Computed values

According to rev-vdW-DF2//r²SCAN+rVV10, the reaction C5H7N2* + H2 → IMe + H* at a full inhibitor layer of 1,3-dimethylimidazol-2-ylidene (bound by IMe → C5H7N2* + ½ H2; 3.4 per nm²) on clean TiN(100) (1.78 nm² of surface per supercell) (remark: r2SCAN+rVV10 missed its lab check on layers' densities and losses; a higher saddle may lie on the way) has a reaction barrier from the adsorbed state of 0.93 eV and an apparent activation energy relative to the separated reactants of 0.85 eV. At the HSE06-D3(BJ)//r²SCAN+rVV10 level, the reaction O-H* + Ru(EtCp)2 → O-Ru(EtCp)* + EtCpH (Ru(EtCp)2 = bis(ethylcyclopentadienyl)ruthenium) at a full inhibitor layer of ethanol (bound by EtOH + OH* → C2H5O* + H2O; 3.4 per nm²), less one molecule per cell, on amorphous MoO3 with an OH density of 4.1 nm⁻², as a model of native Mo oxide (1.46 nm² of surface per supercell) (remark: not checked against measurements; from a constrained structure, not a true saddle; one patch of a glass that a learned potential made; the adsorbed precursor is ionized, so this holds only at about one per cell) shows a reaction barrier from the adsorbed state of 2.14 eV. At the r²SCAN+rVV10 level, the reaction Ru(EtCp)* + H2 → RuH* + EtCpH on Cu2O(100) with 5.6 bridging OH per nm² (a model of copper's native oxide), carrying the product of O-H* + Ru(EtCp)(dmpd) → O-Ru(EtCp)* + Hdmpd (1.43 nm² cell) (remark: not checked against measurements; a spin crossing wasn't calculated; the precursor's own reaction is doubtful) shows a reaction barrier from the adsorbed state of 0.98 eV, an apparent activation energy relative to the separated reactants of 0.89 eV and a largest Ea from a path minimum of 1.08 eV. At the optB88-vdW//r²SCAN+rVV10 level, the reaction Ru(C6H6)(chd·H)* + H2 → Ru(chd·H)(H2)* + C6H6 (with the co-reactant's H-H bond parted) on amorphous HfO2 (6.7 OH per nm²) after chemisorption of Ru(C6H6)(chd) as O-Ru(C6H6)(chd·H)* at O-H* sites, with no ligand released (1.19 nm² of surface per supercell) (remark: not checked against measurements; a lower path may exist; a structure isn't fully relaxed; one patch of a glass that a learned potential made; the saddle may be that of another motion) shows a reaction barrier from the adsorbed state of 1.35 eV and an apparent activation energy relative to the separated reactants of 1.19 eV. At the rev-vdW-DF2//r²SCAN+rVV10 level, the reaction C3H7O* + H2O → iPrOH + OH* at a full inhibitor layer of isopropanol (bound by iPrOH → C3H7O* + ½ H2; 4.0 per nm²) on bare W(110) slab (1.48 nm² of surface per supercell) (remark: r2SCAN+rVV10 missed its lab check on layers' densities and losses; includes a rearrangement of the surface; the top comes before the co-reactant splits) shows a reaction barrier from the adsorbed state of 0.22 eV. At the optB88-vdW//r²SCAN+rVV10 level, the reaction [C5H4N]* + MoO2Cl2 → Cl* + [C5H4N]MoO2Cl* at a full inhibitor layer of pyridine (bound by pyridine → C5H4N* + ½ H2; 4.6 per nm²) on bare Mo(110) (1.54 nm² cell) (remark: not checked against measurements; from a constrained structure, not a true saddle; the adsorbed precursor is ionized, so this holds only at about one per cell) shows a reaction barrier from the adsorbed state of 1.63 eV. At the HSE06-D3(BJ)//r²SCAN+rVV10 level, the reaction Mo(CO)6 → MoC6O6(NH2)* (in which the surface's Si-N bond parts, with what it took from the surface in brackets) on NH2-functionalized α-cristobalite SiO2(101) (4.9 groups nm⁻²) (1.63 nm² of surface per supercell) (remark: r2SCAN+rVV10 missed its lab check on barriers; the slab has a lower form; the surface is metastable, as it has a lower form) shows a reaction barrier from the adsorbed state of 1.49 eV and an apparent activation energy relative to the separated reactants of 0.93 eV. At the ωB97M-V//r²SCAN+rVV10 level, the reaction Ru(cymene)(chd·H)* + H2 → RuH(cymene)* + chd·H2 on β-Si3N4(0001) with 6.0 OH and 6.0 NH per nm², carrying the product of O-H* + Ru(cymene)(chd) → O-Ru(cymene)(chd·H)* (1.50 nm² of surface per supercell) (remark: not checked against measurements; a lower path may exist; the saddle may be that of another motion; the slab has a lower form) shows a reaction barrier from the adsorbed state of 0.66 eV and an apparent activation energy relative to the separated reactants of 0.55 eV. At the ωB97M-V//r²SCAN+rVV10 level, the reaction MoH2(C5H5)* + H2 → MoH3* + CpH on amorphous Al2O3 with 7.2 OH per nm², carrying the product of O-H* + MoCp2H2 → O-MoH2(C5H5)* + CpH (1.11 nm² cell) (remark: not checked against measurements; a lower path may exist; a spin crossing wasn't calculated; one patch of a glass that a learned potential made; the slab has a lower form) shows a reaction barrier from the adsorbed state of 1.73 eV and an apparent activation energy relative to the separated reactants of 1.61 eV. According to RPBE//r²SCAN+rVV10, the reaction C4H9S* → C4H9* + S* at a full inhibitor layer of butanethiol (bound by BuSH → C4H9S* + ½ H2; 5.7 per nm²) on bare Ir(111) (1.59 nm² cell) (remark: r2SCAN+rVV10 missed its lab check on layers' densities and losses) has an activation barrier of 0.93 eV. At the optB88-vdW//r²SCAN+rVV10 level, the reaction Mo(CO)6 → Mo(CO)5* + CO on Si0.5Ge0.5(100) surface with each dimer's Si bearing OH and its Ge bearing H, on alternate sides of the dimer row (1.22 nm² of surface per supercell) (remark: r2SCAN+rVV10 missed its lab check on barriers; one random arrangement of the alloy) shows a reaction barrier from the adsorbed state of 1.23 eV and an apparent activation energy relative to the separated reactants of 0.53 eV. At the rev-vdW-DF2//r²SCAN+rVV10 level, the reaction Ru(acac)2(CO)2 → RuC12H14O6* (in which the surface's O-H bond parts; Ru(acac)2(CO)2 = bis(acetylacetonato)dicarbonylruthenium) on wurtzite-structure (B4) CoO(0001) with 5.7 bridging OH per nm², standing in for the native oxide of cobalt (1.40 nm² of surface per supercell) (remark: r2SCAN+rVV10 missed its lab check on barriers; a lower, reacted state exists; this method nearly closes the oxide's gap) shows a reaction barrier from the adsorbed state of 0.85 eV. According to optB88-vdW//r²SCAN+rVV10, the reaction C5H13O2Si* + H2O → C5H14O3Si + H* at a full inhibitor layer of trimethoxy(propyl)silane (bound by Si(nPr)(OMe)3 + H* → SiC5H13O2* + CH4O; 2.0 per nm²) on amorphous WO3 surface bearing 4.1 OH groups per square nanometer, a model of the native oxide on W metal (1.46 nm² of surface per supercell) (remark: r2SCAN+rVV10 missed its lab check on layers' densities and losses; one patch of a glass that a learned potential made) has a reaction barrier from the adsorbed state of 0.99 eV, an apparent activation energy relative to the separated reactants of 0.64 eV, a final-state energy with products adsorbed, relative to reactants at infinite separation of -0.18 eV, a net reaction energy with reactants and products at infinite separation of 1.22 eV and a desorption energy of the gaseous by-product of 1.40 eV. According to optB88-vdW//r²SCAN+rVV10, the reaction Hf(NEtMe)4 → C12H31HfN4* + H* (by C-H scission; Hf(NEtMe)4 = tetrakis(ethylmethylamido)hafnium) at a full inhibitor layer of pyridine (bound by pyridine → pyridine*; 2.5 per nm²) on bare Ru(0001) (1.57 nm² cell) (remark: not checked against measurements; the inhibitors move aside, over an unknown barrier) has a reaction barrier from the adsorbed state of 0.91 eV. According to r²SCAN+rVV10, the reaction butanal → C4H7O* + H* (by C-H scission, with the H going to the surface's N) on bare c-TaN(100) (distorted) (1.54 nm² of surface per supercell) (remark: this method missed its lab check on barriers; a bond of the adsorbed molecule is much longer than in the gas; its electronic state is in doubt; the ideal slab's distortion is peculiar to this cell) has a reaction barrier from the adsorbed state of 1.17 eV. At the optB88-vdW//r²SCAN+rVV10 level, the reaction C4H9S* → C4H9* + S* at a full inhibitor layer of butanethiol (bound by BuSH → C4H9S* + ½ H2; 5.6 per nm²) on bare Cu(110) slab (1.08 nm² of surface per supercell) (remark: r2SCAN+rVV10 missed its lab check on layers' densities and losses; other bonds change too) shows an activation barrier of 1.18 eV. According to HSE06-D3(BJ)//r²SCAN+rVV10, the reaction Si-H* + Mo(NtBu)2(NMe2)2 → Si-Mo(NtBu)2(NMe2)* + HNMe2 (Mo(NtBu)2(NMe2)2 = bis(tert-butylimido)bis(dimethylamido)molybdenum) on silicon (100) surface, 2×1 dimer reconstruction, with one hydrogen atom on each dimer atom (2.36 nm² of surface per supercell) (remark: r2SCAN+rVV10 missed its lab check on barriers; a higher saddle may lie on the way) has a reaction barrier from the adsorbed state of 0.56 eV and an apparent activation energy relative to the separated reactants of -0.28 eV. At the HSE06-D3(BJ)//r²SCAN+rVV10 level, the reaction O-H* + Ru(PhEt)(Et-chd) → O-Ru(PhEt)(Et-chd·H)* (Ru(PhEt)(Et-chd) = (1-ethyl-1,4-cyclohexadiene)(ethylbenzene)ruthenium) on a-Si2N2O (NH2: 1.7 nm⁻², OH: 3.4 nm⁻², NH: 3.4 nm⁻²) (1.18 nm² of surface per supercell) (remark: r2SCAN+rVV10 missed its lab check on barriers; a lower path may exist; its edge-sharing tetrahedra may be unusually reactive; one patch of a glass that a learned potential made; the slab has a lower form) shows a reaction barrier from the adsorbed state of 1.75 eV and an apparent activation energy relative to the separated reactants of 0.66 eV. At the ωB97M-V//r²SCAN+rVV10 level, the reaction Ru(cymene)(chd·H)* + H2 → Ru(chd·H)(H2)* + cymene (with the co-reactant's H-H bond parted) on hydroxylated monoclinic ZrO2(-111), with 4.5 bridging OH per nm², carrying the product of O-H* + Ru(cymene)(chd) → O-Ru(cymene)(chd·H)* (1.33 nm² of surface per supercell) (remark: not checked against measurements; a higher saddle may lie on the way; a lower path may exist; the saddle covers only part of the step) shows a reaction barrier from the adsorbed state of 0.92 eV and an apparent activation energy relative to the separated reactants of 0.77 eV. According to r²SCAN+rVV10, the reaction Ru(tmm)(CO)3 → C7H5O3Ru* + H* (by C-H scission; Ru(tmm)(CO)3 = tricarbonyl(trimethylenemethane)ruthenium) on clean TiC(100) (1.21 nm² of surface per supercell) (remark: this method missed its lab check on barriers; a lower, reacted state exists) has a reaction barrier from the adsorbed state of 1.66 eV. At the r²SCAN+rVV10 level, the reaction Ru(tmm)(CO)3 → Ru(tmm)(CO)2* + CO* (with further changes of bonds; Ru(tmm)(CO)3 = tricarbonyl(trimethylenemethane)ruthenium) on bare Si-Co-Si-terminated CoSi2(111) surface (1.10 nm² of surface per supercell) (remark: this method missed its lab check on barriers; a higher saddle may lie on the way; a lower path may exist; a lower, reacted state exists; includes a rearrangement of the surface; the adsorbed molecule has a nearly broken bond) shows a reaction barrier from the adsorbed state of 1.17 eV. At the ωB97M-V//r²SCAN+rVV10 level, the reaction Ru(chd)(CO)2* + H2 → Ru(chd)(CO)(H2)* + CO on amorphous Ta2O5 with 4.7 OH/nm² after Ru(chd)(CO)3 → Ru(chd)(CO)2* + CO (1.27 nm² of surface per supercell) (remark: not checked against measurements; one patch of a glass that a learned potential made; the ligand could probably leave far faster unaided; the precursor's own reaction is doubtful; the slab has a lower form) shows a reaction barrier from the adsorbed state of 1.48 eV and an apparent activation energy relative to the separated reactants of 1.37 eV. According to optB88-vdW//r²SCAN+rVV10, the reaction O-H* + Ru(PhEt)(Et-chd) → O-Ru(Et-chd)(PhEt·H)* (Ru(PhEt)(Et-chd) = (1-ethyl-1,4-cyclohexadiene)(ethylbenzene)ruthenium) on amorphous InGaZnO4 with 6.9 OH per nm² (1.16 nm² cell) (remark: r2SCAN+rVV10 missed its lab check on barriers; a higher saddle may lie on the way; a lower path may exist; an unconfirmed saddle; crowded by its periodic images; one patch of a glass that a learned potential made; the slab has a lower form) has a reaction barrier from the adsorbed state of 1.25 eV and an apparent activation energy relative to the separated reactants of -0.15 eV.